Calculated properties

DFT (PBEsol) gives ordered Ga0.5Al0.5P0.25Sb0.75 in R3m a B_0 of 57 GPa. PET-MAD-S 1.6 (machine-learned potential) gives ordered Zr0.5Hf0.5N in Pmmn a B_0 of 215 GPa. PET-OMAD-S (machine-learned potential) predicts that niobium monosulfide in P-6m2 has a B_0 of 171 GPa. PET-MAD-S 1.6 (machine-learned potential) gives CdLiKS2 in I-4m2 a B_0 of 27 GPa. HISS+SOC predicts that OsKCsO4 in I-4 has a B_0 of 16 GPa. MACE-MPA-0 (machine-learned potential) gives Ti3HfCN3 in P4mm a B_0 of 268 GPa. MACE-MPA-0 (machine-learned potential) gives Ti6Al2N in Fm-3m a B_0 of 143 GPa. EAM (force field) gives Cu3Ag5 in P4/mmm a B_0 of 118 GPa. PET-MAD-S 1.6 (machine-learned potential) predicts that AlAuNb4C2 in P-6m2 has a B_0 of 180 GPa. HSE06 hybrid DFT predicts that Al4Ta2Sc in I4/mmm has a B_0 of 133 GPa. DFT (PBEsol) predicts that SnNiAuIn in P3m1 has a B_0 of 109 GPa. EAM (force field) predicts that L12 Cu3Ag in Pm-3m has a B_0 of 107 GPa. SevenNet-l3i5 (machine-learned potential) gives ordered Hf0.25Zr0.5Ti0.25N in Pmmm a B_0 of 244 GPa. MACE-MPA-0 (machine-learned potential) gives Ni2ScLa in Amm2 a B_0 of 68 GPa. PET-MAD-S 1.6 (machine-learned potential) gives ordered AuTe0.5Se0.5 in Cmc21 a B_0 of 32 GPa. SevenNet-0 (machine-learned potential) gives Sr2CaZn3 in P4/mmm a B_0 of 25 GPa.